Simulation summary

tetragonal (P42/nmc) Hf0.5Zr0.5O2 with La on 6.25% of the cation sites and compensating vacancies on 1.56% of the O sites, stress-free, one quasi-random Hf15Zr15La2O63 cell / HSE06 on r²SCAN+rVV10 geometries (remark: not checked against measurements; the tetragonal cell is distorted, and is tetragonal only on average) / highest filled level relative to the polar Pca21 phase's (aligned at the anions): -0.08 eV / lowest empty level relative to the polar Pca21 phase's (aligned at the anions): 0.55 eV
low-density a-InGaZnO4 (ρ = 5.53 g/cm³), O atom (bonded to 1 In and 2 Ga; 3.92 Å from the defect) at interstitial H (charge -1; as a hydroxyl; nearest metals Zn at 2.4 Å, Zn at 2.4 Å, Ga at 2.5 Å, In at 2.9 Å and Ga at 2.9 Å) / HSE06 on r²SCAN geometries (remark: such values missed their lab check; a learned potential made the glass; metals trap two of the electrons, and in HSE06 such forms are almost never as stable as charge +1; includes a lasting rearrangement of the glass) / quadrupole coupling C_Q of ¹⁷O: 4.65 MHz
amorphous Si3N4 with 4.3 NH2 and 4.3 NH per nm², reaction [CHO2]* + Ru(tmm)(CO)3 → [CHO2]Ru(tmm)(CO)2* + CO (Ru(tmm)(CO)3 = tricarbonyl(trimethylenemethane)ruthenium) at a full inhibitor layer of HCOOH (bound by HCOOH + NH2* → CHO2* + NH3; 4.3 per nm²), less one molecule per cell,, 1.16 nm² cell, gas at 10 Pa / transition-state theory on ωB97M-V//r²SCAN+rVV10 (remark: not checked against measurements; its edge-sharing tetrahedra may be unusually reactive; one patch of a glass that a learned potential made; the slab has a lower form; with estimated vibrations) / log10 of the net rate per site in s⁻¹, ignoring competing reactions (150 °C): -11.7 / log10 of the net rate per site in s⁻¹, ignoring competing reactions (250 °C): -9.5 / log10 of the net rate per site in s⁻¹, ignoring competing reactions (350 °C): -8.0
OH-terminated amorphous HfO2 (6.7 OH nm⁻²), reaction O-H* + HfI4 → O-HfI3* + HI at a full inhibitor layer of butylphosphonic acid (bound by BuPO3H2 + OH* → PC4H10O3* + H2O; 3.3 per nm²), less one molecule per cell,, 1.19 nm² cell / optB88-vdW//r²SCAN+rVV10 (remark: not checked against measurements; one patch of a glass that a learned potential made) / reaction energy (from the separated reactants to the separated products): -0.41 eV
gaseous AuCl(CNMe), name: chloro(methyl isocyanide)gold / ωB97M-V without VV10//ωB97X-D3(BJ) / dipole moment: 10.21 D
ZrO2 (zirconia) [Pca21, no. 29], substitutional titanium impurity at the zirconium site / r2SCAN meta-GGA / Bader charge of the Ti atom (defect charge +2): 2.33 e / Bader charge of the Ti atom (defect charge 0): 2.35 e / Bader charge of the Ti atom (defect charge -1): 2.06 e / Bader charge of the Ti atom (defect charge -2): 1.75 e
gas-phase dissociative ionization e⁻ + SiH2(SMe2) → SiH(SMe2)⁺ + H + 2 e⁻ / PBE0-D3(BJ)//ωB97X-D3(BJ) (remark: not checked against measurements) / thermochemical threshold energy at 0 K: 9.48 eV
GaAs (F-43m) with Te on 6.25% of the As sites (1.4×10²¹ cm⁻³), periodic array of neutral dopants, at the undoped r2SCAN lattice, no spin-orbit coupling / r2SCAN meta-GGA (remark: not checked against measurements) / dopant scattering potential for electrons (rms matrix element times cell volume, between states 1.11 Å⁻¹ apart and 0.41 eV from the band edge): 12 eV Å³
AlHI2 adsorbed on the Al/Sc-terminated Al3Sc(111) surface / detailed balance with unit sticking on optB88-vdW//rev-vdW-DF2 (remark: the same calculation in rev-vdW-DF2 missed its lab check on binding energies; some starts fell apart, so it may be short-lived) / log10 of the desorption rate constant in s⁻¹ (200 °C): -6.2 / log10 of the desorption rate constant in s⁻¹ (300 °C): -2.3 / log10 of the desorption rate constant in s⁻¹ (400 °C): 0.5
near-interfacial V_O defect containing 2 added F atoms, a-HfO2 on a-In3GaZn2O8, 0.1 Å into the amorphous HfO2 from interface 1 / HISS (remark: one site in one model; shallow levels aren't counted) / stable charge with the Fermi level at the VBM of amorphous In3GaZn2O8: 1 e / stable charge with the Fermi level at the CBM of amorphous In3GaZn2O8: 0.00 e
amorphous mixed oxide of indium, gallium and zinc in the atomic proportions 2:2:1, O atom (bonded to 1 In, 1 Ga and 2 Zn at 1.91 to 2.08 Å), defect-free, quenched sample 2 / HSE06 on r²SCAN geometries (remark: such values missed their lab check; a learned potential made the glass) / quadrupole coupling C_Q of ¹⁷O: -1.91 MHz
GaAs (gallium arsenide) [F-43m, no. 216], antiphase boundary with (110) as its boundary plane, after sliding sideways from the ideal structure, with 10×10²⁰ free electrons per cm³ / LDA on r²SCAN geometries (remark: not checked against measurements) / fault energy: 399 mJ/m²
Si(110) with adsorbed H covering the rest of the surface, loss peak (mostly the Si-H stretch of SiH bonded to three Si) in the infrared difference spectrum (after less before, reacting groups only, field normal to the surface, 20 cm-1 line width) of the step GeH3* → GeH* + H2(g) (at two bonded surface atoms (Si-GeH3 and Si-H)), 1.3 nm² cell / r²SCAN+rVV10 (remark: the product may have lower forms) / harmonic wavenumber: 2156 cm-1
IrO2 (iridium oxide) [P42/mnm, no. 136], substitutional tungsten impurity at the iridium site, rich limits set by the pure elements or spontaneous vacancies, ignoring other compounds / RPBE on r²SCAN geometries (remark: not checked against measurements) / solution energy (Ir-rich, W from bulk W): -3.35 eV / solution energy (O-rich, W from bulk W): -5.18 eV
gaseous Ni(MeCp)(OH)⁻, anion of: hydroxo(methylcyclopentadienyl)nickel / ωB97M-V//ωB97X-D3(BJ) / ground-state spin multiplicity: 2
reaction CH* → C* + H* on Ru/Si-terminated CsCl-type RuSi(110) / RPBE//rev-vdW-DF2 (remark: the surface itself rearranges) / activation barrier from the adsorbed reactant: 1.19 eV
tetragonal (P42/nmc) ZrO2 with Ti on 12.5% of the cation sites, clamped to the polar phase's (111) plane at -2% biaxial strain, in its own lowest orientation, one quasi-random Zr28Ti4O64 cell / r²SCAN+rVV10 (remark: the tetragonal cell is distorted, and is tetragonal only on average) / mean Bader charge of Ti: 2.34 e / mean Bader charge of Zr: 2.69 e / mean Bader charge of O: -1.32 e
rutile tin dioxide, oxygen self-interstitial, charge +1, spin 1/2, about C1 symmetry, nucleus: O with 3 Sn at 2.05 to 2.11 Å, 2.63 Å from the atom with the most spin / HSE06 hybrid DFT / principal ¹⁷O hyperfine value (smallest in size): -2.09 MHz / principal ¹⁷O hyperfine value (middle in size): -2.20 MHz / principal ¹⁷O hyperfine value (largest in size): -10.2 MHz / core-polarization part of the isotropic ¹⁷O hyperfine coupling: 1.95 MHz
TlPdLa [P-62m, no. 189], r2SCAN structure / r²SCAN with spin–orbit coupling / mean Fermi velocity: 3.74 ×10⁵ m/s
Si-substituted Hf0.5Zr0.5O2 with the tetragonal P42/nmc structure and an Si cation fraction of 6.25%, clamped to the polar phase's (001) plane at -3% biaxial strain, in its own lowest orientation, one quasi-random Hf15Zr15Si2O64 cell / r2SCAN meta-GGA (remark: the same calculation in r2SCAN+rVV10 missed its lab check; the tetragonal cell is distorted, and is tetragonal only on average) / energy relative to the polar Pca21 film: -51.3 meV per formula unit
α-cristobalite SiO2 (101) with silanol number α_OH = 4.9 nm⁻² (single silanols), Mo atom (in C10H23MoN3; bonded to 3 N, and to O of the surface) of the adsorbed product of the step O-Mo(NtBu)2(NMe2)* + O → O-Mo(NtBu)2(NMeCH2)* + OH (earlier: Mo(NtBu)2(NMe2)2 binds at O-H and loses NMe2 as HNMe2), coverage 0.61 per nm² / PBEsol ΔSCF on r²SCAN+rVV10 geometries (remark: its lab check passed, but had no case like this; its calibration, in a metal, may not carry over; the product may have lower forms; about the mean of a spin-split line; less sure for a transition metal in a compound) / core-level Mo 3d5/2 binding energy (from the vacuum level of the adsorbate-free surface, calibrated to one measured line): 235.30 eV
HNMe2 adsorbed on bare Cu2O(111), coverage 0.81 per nm², intact / rev-vdW-DF2//r²SCAN+rVV10 / adsorption energy (negative if bound): -1.70 eV
cubic boron phosphide, substitutional antimony impurity at the boron site / r2SCAN meta-GGA / unpaired electrons (charge +2): 0.0 / unpaired electrons (charge +1): 1 / unpaired electrons (charge 0): 0.0 / local moment on the Sb atom (charge +1, in its PAW sphere): 0.04 μB
bulk crystalline CoCl2 [R-3m], etch reaction CoCl2(s) + TMEDA(g) → CoCl2(TMEDA)(g) (TMEDA = tetramethylethylenediamine) / rev-vdW-DF2//r²SCAN+rVV10 (remark: only r2SCAN+rVV10 has a lab check's verdict) / overall reaction energy per atom removed: -0.20 eV